Relaxed structures from a DFT study of these cases:
- Ag in place of one Mo atom 1.2 Å below the Si-terminated hexagonal MoSi2(10-11) surface
- Ag in place of one Mo atom 1.7 Å below the Si-terminated hexagonal MoSi2(10-11) surface
- Ag in place of one Mo atom 2.4 Å below the Si-terminated hexagonal MoSi2(10-11) surface
- Ag in place of one Mo atom 4.6 Å below the Si-terminated hexagonal MoSi2(10-11) surface

They can include metastable forms, forms that only their symmetry keeps from distorting, and reference structures, such as a clean host or a free molecule. Many lattices were held, and may come from another functional. Learned potentials proposed many of the starting structures, and made any amorphous part.

A slab (1 Ag, 17 Mo and 40 Si atoms), relaxed in rev-vdW-DF2 with the first 18 atoms held:
58
Lattice="8.0505 0 0 -2.6412 8.8361 0 0 0 23.8" pbc="T T F"
Si 4.406 2.539 5.5
Si 6.859 3.272 5.518
Si 3.085 6.957 5.5
Si 5.538 7.69 5.518
Si 1.932 0.578 6.096
Si 0.611 4.996 6.096
Mo 4.406 0.114 6.648
Si 6.879 0.835 6.639
Mo 3.085 4.532 6.648
Si 5.559 5.253 6.639
Mo 0.622 2.592 7.217
Mo -0.699 7.01 7.217
Si 3.085 2.107 7.795
Mo 5.548 2.862 7.786
Si 1.764 6.525 7.795
Mo 4.228 7.28 7.786
Si 0.632 0.189 8.338
Si -0.689 4.607 8.338
Si 5.507 0.48 8.887
Si 1.747 4.176 8.879
Si 4.185 4.896 8.896
Si 0.434 8.587 8.864
Si 7.321 2.187 9.503
Si 5.995 6.6 9.492
Si 4.219 2.449 10.033
Si 2.891 6.862 10.035
Mo 1.734 1.718 10.094
Mo 0.412 6.137 10.063
Mo 5.996 4.211 10.634
Mo 4.665 8.628 10.591
Mo 4.199 0.05 11.165
Si 0.405 3.703 11.241
Mo 2.869 4.47 11.212
Si -0.916 8.135 11.188
Si 5.972 1.802 11.741
Si 4.664 6.212 11.737
Si 2.899 2.129 12.32
Si -0.953 5.779 12.313
Si 0.333 1.294 12.356
Si 1.524 6.513 12.357
Si 4.646 3.847 13.041
Si 3.289 8.249 12.993
Mo -2.283 7.777 13.347
Mo -0.934 3.282 13.471
Si 0.193 8.458 13.453
Si 1.505 4.118 13.564
Mo 4.579 1.401 14.028
Mo 3.332 5.848 14.079
Mo 0.123 6.12 14.511
Si 7.042 0.95 14.694
Si 5.763 5.404 14.796
Ag 1.594 1.693 14.856
Si 1.904 7.86 15.208
Si 3.364 3.556 15.328
Si 4.516 7.605 15.746
Si 5.683 2.901 15.789
Si -1.169 7.978 15.803
Si -0.406 4.122 16.001

A slab (1 Ag, 17 Mo and 40 Si atoms), relaxed in rev-vdW-DF2 with the first 18 atoms held:
58
Lattice="8.0505 0 0 -2.6412 8.8361 0 0 0 23.8" pbc="T T F"
Si 4.406 2.539 5.5
Si 6.859 3.272 5.518
Si 3.085 6.957 5.5
Si 5.538 7.69 5.518
Si 1.932 0.578 6.096
Si 0.611 4.996 6.096
Mo 4.406 0.114 6.648
Si 6.879 0.835 6.639
Mo 3.085 4.532 6.648
Si 5.559 5.253 6.639
Mo 0.622 2.592 7.217
Mo -0.699 7.01 7.217
Si 3.085 2.107 7.795
Mo 5.548 2.862 7.786
Si 1.764 6.525 7.795
Mo 4.228 7.28 7.786
Si 0.632 0.189 8.338
Si -0.689 4.607 8.338
Si 5.5 0.477 8.895
Si 1.745 4.173 8.873
Si 4.178 4.901 8.894
Si 0.43 8.588 8.868
Si 7.314 2.18 9.505
Si 5.989 6.603 9.499
Si 2.885 6.864 10.047
Mo 1.733 1.722 10.082
Si 4.202 2.439 10.058
Mo 0.406 6.134 10.061
Mo 5.978 4.211 10.601
Mo 4.673 8.63 10.601
Mo 4.186 0.041 11.169
Si 0.385 3.704 11.219
Mo 2.86 4.467 11.191
Si -0.916 8.126 11.209
Si 5.975 1.776 11.721
Si 4.649 6.203 11.743
Si -0.971 5.768 12.316
Si 0.369 1.306 12.424
Si 2.814 2.127 12.415
Si 1.486 6.507 12.385
Si 4.613 3.833 13.005
Si 3.26 8.238 12.996
Mo -2.308 7.75 13.347
Mo 7.043 3.287 13.395
Si 1.481 4.014 13.524
Si 0.109 8.51 13.529
Mo 4.575 1.374 14.064
Mo 3.309 5.82 14.081
Mo 0.114 6.03 14.522
Si 7.107 0.998 14.613
Si 5.774 5.32 14.843
Si 3.366 3.51 15.249
Si 1.86 7.811 15.175
Si 4.531 7.619 15.712
Ag 1.917 1.542 15.778
Si 5.873 2.988 15.757
Si 0.184 3.639 15.821
Si -1.154 7.83 15.832

A slab (1 Ag, 17 Mo and 40 Si atoms), relaxed in rev-vdW-DF2 with the first 18 atoms held:
58
Lattice="8.0505 0 0 -2.6412 8.8361 0 0 0 23.8" pbc="T T F"
Si 4.406 2.539 5.5
Si 6.859 3.272 5.518
Si 3.085 6.957 5.5
Si 5.538 7.69 5.518
Si 1.932 0.578 6.096
Si 0.611 4.996 6.096
Mo 4.406 0.114 6.648
Si 6.879 0.835 6.639
Mo 3.085 4.532 6.648
Si 5.559 5.253 6.639
Mo 0.622 2.592 7.217
Mo -0.699 7.01 7.217
Si 3.085 2.107 7.795
Mo 5.548 2.862 7.786
Si 1.764 6.525 7.795
Mo 4.228 7.28 7.786
Si 0.632 0.189 8.338
Si -0.689 4.607 8.338
Si 5.503 0.477 8.883
Si 1.748 4.169 8.874
Si 4.178 4.901 8.893
Si 0.426 8.59 8.873
Si 7.31 2.186 9.505
Si 5.978 6.597 9.51
Si 4.21 2.433 10.044
Si 2.885 6.857 10.046
Mo 1.732 1.718 10.076
Mo 0.408 6.139 10.07
Mo 5.971 4.206 10.602
Mo 4.654 8.636 10.637
Mo 4.195 0.035 11.184
Si 0.387 3.71 11.223
Mo 2.848 4.485 11.201
Si -0.922 8.114 11.199
Si 5.949 1.789 11.749
Si 4.644 6.199 11.762
Si 0.332 1.371 12.334
Si -0.955 5.769 12.323
Si 2.801 2.103 12.38
Si 1.585 6.423 12.415
Si 3.318 8.23 12.991
Si 4.522 3.871 13.067
Mo 7.018 3.35 13.393
Mo -2.277 7.726 13.419
Si 0.175 8.472 13.438
Si 1.515 4.123 13.553
Mo 4.634 1.385 14.032
Mo 1.42 1.672 14.538
Mo 0.166 6.071 14.535
Si 7.064 0.886 14.798
Si 5.786 5.472 14.792
Si 3.243 3.208 15.333
Si 1.619 8.047 15.35
Ag 3 5.829 15.473
Si 0.148 3.643 15.725
Si -1.022 8.174 15.74
Si 5.802 3.151 15.772
Si 4.772 7.65 16.016

A slab (1 Ag, 17 Mo and 40 Si atoms), relaxed in rev-vdW-DF2 with the first 18 atoms held:
58
Lattice="8.0505 0 0 -2.6412 8.8361 0 0 0 23.8" pbc="T T F"
Si 4.406 2.539 5.5
Si 6.859 3.272 5.518
Si 3.085 6.957 5.5
Si 5.538 7.69 5.518
Si 1.932 0.578 6.096
Si 0.611 4.996 6.096
Mo 4.406 0.114 6.648
Si 6.879 0.835 6.639
Mo 3.085 4.532 6.648
Si 5.559 5.253 6.639
Mo 0.622 2.592 7.217
Mo -0.699 7.01 7.217
Si 3.085 2.107 7.795
Mo 5.548 2.862 7.786
Si 1.764 6.525 7.795
Mo 4.228 7.28 7.786
Si 0.632 0.189 8.338
Si -0.689 4.607 8.338
Si 5.507 0.475 8.882
Si 1.75 4.171 8.873
Si 4.181 4.901 8.889
Si 0.427 8.59 8.876
Si 7.319 2.185 9.495
Si 5.985 6.6 9.503
Si 4.215 2.436 10.035
Si 2.883 6.863 10.04
Mo 1.74 1.717 10.083
Mo 0.405 6.142 10.072
Mo 5.981 4.208 10.604
Mo 4.664 8.635 10.646
Mo 4.203 0.032 11.191
Si 0.392 3.708 11.214
Mo 2.854 4.494 11.194
Si -0.924 8.114 11.214
Si 5.967 1.797 11.727
Si 4.665 6.208 11.725
Si 0.359 1.359 12.341
Si -0.943 5.771 12.338
Si 2.813 2.109 12.371
Si 1.587 6.43 12.391
Si 4.556 3.864 13.022
Si 3.324 8.257 12.997
Mo 7.038 3.343 13.409
Si 0.198 8.47 13.445
Si 1.525 4.117 13.521
Mo -2.297 7.698 13.474
Mo 4.634 1.413 14.015
Mo 1.459 1.672 14.55
Mo 0.219 6.082 14.539
Si 7.042 1.018 14.73
Si 5.887 5.383 14.793
Ag 3.304 6.009 15.056
Si 3.276 3.259 15.275
Si 1.689 8.091 15.365
Si 0.201 3.663 15.733
Si -0.903 8.153 15.733
Si 5.829 3.171 15.838
Si 4.869 8.03 16.149

A slab (1 Ag, 17 Mo and 40 Si atoms), relaxed in rev-vdW-DF2 with the first 18 atoms held:
58
Lattice="8.0505 0 0 -2.6412 8.8361 0 0 0 23.8" pbc="T T F"
Si 4.406 2.539 5.5
Si 6.859 3.272 5.518
Si 3.085 6.957 5.5
Si 5.538 7.69 5.518
Si 1.932 0.578 6.096
Si 0.611 4.996 6.096
Mo 4.406 0.114 6.648
Si 6.879 0.835 6.639
Mo 3.085 4.532 6.648
Si 5.559 5.253 6.639
Mo 0.622 2.592 7.217
Mo -0.699 7.01 7.217
Si 3.085 2.107 7.795
Mo 5.548 2.862 7.786
Si 1.764 6.525 7.795
Mo 4.228 7.28 7.786
Si 0.632 0.189 8.338
Si -0.689 4.607 8.338
Si 1.76 4.186 8.843
Si 5.495 0.463 8.891
Si 4.192 4.891 8.893
Si 0.426 8.59 8.865
Si 7.301 2.167 9.496
Si 5.983 6.608 9.511
Si 4.202 2.438 10.035
Si 2.897 6.863 10.05
Mo 1.726 1.712 10.08
Mo 0.401 6.135 10.064
Mo 4.659 8.632 10.645
Mo 5.987 4.199 10.69
Si 0.439 3.728 11.075
Mo 4.189 0.023 11.181
Mo 2.838 4.471 11.175
Si -0.9 8.125 11.211
Si 5.917 1.752 11.757
Si 4.665 6.18 11.785
Si 0.446 1.258 12.331
Si -0.929 5.851 12.335
Si 2.842 2.09 12.369
Si 1.547 6.508 12.393
Si 4.585 3.829 12.946
Si 3.34 8.284 13.022
Ag -0.874 3.349 13.372
Mo -2.26 7.744 13.414
Si 0.232 8.495 13.53
Si 1.648 4.104 13.583
Mo 4.715 1.425 14.037
Mo 3.415 5.812 14.033
Mo 1.5 1.682 14.534
Mo 0.191 6.053 14.548
Si 7.173 0.793 14.91
Si 5.79 5.595 15.124
Si 3.363 3.384 15.218
Si 2.006 7.742 15.175
Si 5.899 3.104 15.716
Si 0.277 3.666 15.744
Si -1.094 8.04 15.75
Si 4.495 7.46 15.898

A slab (1 Ag, 17 Mo and 40 Si atoms), relaxed in rev-vdW-DF2 with the first 18 atoms held:
58
Lattice="8.0505 0 0 -2.6412 8.8361 0 0 0 23.8" pbc="T T F"
Si 4.406 2.539 5.5
Si 6.859 3.272 5.518
Si 3.085 6.957 5.5
Si 5.538 7.69 5.518
Si 1.932 0.578 6.096
Si 0.611 4.996 6.096
Mo 4.406 0.114 6.648
Si 6.879 0.835 6.639
Mo 3.085 4.532 6.648
Si 5.559 5.253 6.639
Mo 0.622 2.592 7.217
Mo -0.699 7.01 7.217
Si 3.085 2.107 7.795
Mo 5.548 2.862 7.786
Si 1.764 6.525 7.795
Mo 4.228 7.28 7.786
Si 0.632 0.189 8.338
Si -0.689 4.607 8.338
Si 5.496 0.471 8.9
Si 1.745 4.173 8.872
Si 4.184 4.889 8.889
Si 0.424 8.594 8.871
Si 7.299 2.165 9.487
Si 5.985 6.617 9.517
Si 4.218 2.428 10.048
Si 2.893 6.866 10.038
Mo 1.721 1.716 10.085
Mo 0.404 6.136 10.061
Mo 5.968 4.209 10.654
Mo 4.664 8.63 10.655
Mo 4.19 0.038 11.169
Si 0.359 3.686 11.168
Mo 2.855 4.457 11.166
Si -0.913 8.118 11.247
Si 4.654 6.173 11.741
Si 5.966 1.829 11.843
Si -0.946 5.727 12.338
Si 0.387 1.384 12.375
Si 2.856 2.103 12.376
Si 1.5 6.518 12.365
Si 4.776 3.798 12.977
Si 3.298 8.233 12.958
Si 1.478 4.029 13.363
Mo -2.298 7.698 13.435
Si 0.162 8.486 13.538
Mo 4.637 1.352 13.984
Mo 3.341 5.786 13.985
Mo 0.201 6.038 14.525
Mo 1.496 1.679 14.568
Si 7.14 0.776 14.757
Si 5.776 5.47 14.836
Ag 6.921 3.226 14.978
Si 1.969 7.78 15.105
Si 3.557 3.293 15.18
Si 1.244 4.058 15.723
Si -1.128 8.059 15.779
Si 4.416 7.413 15.872
Si 4.215 5.089 16.663

A slab (1 Ag, 17 Mo and 40 Si atoms), relaxed in rev-vdW-DF2 with the first 18 atoms held:
58
Lattice="8.0505 0 0 -2.6412 8.8361 0 0 0 23.8" pbc="T T F"
Si 4.406 2.539 5.5
Si 6.859 3.272 5.518
Si 3.085 6.957 5.5
Si 5.538 7.69 5.518
Si 1.932 0.578 6.096
Si 0.611 4.996 6.096
Mo 4.406 0.114 6.648
Si 6.879 0.835 6.639
Mo 3.085 4.532 6.648
Si 5.559 5.253 6.639
Mo 0.622 2.592 7.217
Mo -0.699 7.01 7.217
Si 3.085 2.107 7.795
Mo 5.548 2.862 7.786
Si 1.764 6.525 7.795
Mo 4.228 7.28 7.786
Si 0.632 0.189 8.338
Si -0.689 4.607 8.338
Si 1.71 4.142 8.842
Si 4.267 4.921 8.825
Si 5.514 0.465 8.882
Si 0.428 8.603 8.866
Si 7.321 2.172 9.499
Si 6.022 6.62 9.513
Si 4.272 2.373 10.007
Si 2.879 6.943 10.01
Mo 1.762 1.764 10.091
Mo 0.424 6.113 10.115
Mo 5.948 4.212 10.632
Mo 4.679 8.629 10.634
Mo 4.199 0.044 11.187
Si 0.345 3.74 11.176
Ag 2.889 4.435 11.197
Si -0.896 8.128 11.26
Si 5.981 1.817 11.77
Si 4.7 6.223 11.821
Si 0.38 1.361 12.357
Si 2.821 1.997 12.42
Si -0.916 5.768 12.385
Si 1.491 6.596 12.457
Si 3.345 8.265 13.026
Si 4.76 3.88 13.075
Mo -0.878 3.363 13.389
Mo -2.263 7.775 13.427
Si 0.214 8.505 13.609
Si 1.499 4.105 13.776
Mo 4.694 1.426 14.019
Mo 3.38 5.822 14.023
Mo 1.494 1.678 14.579
Mo 0.179 6.122 14.618
Si 7.151 0.925 14.818
Si 5.832 5.435 14.901
Si 3.373 3.333 15.177
Si 2.032 7.811 15.206
Si 5.875 3.089 15.732
Si 0.154 3.636 15.846
Si 4.525 7.488 15.805
Si -1.157 8.067 15.808
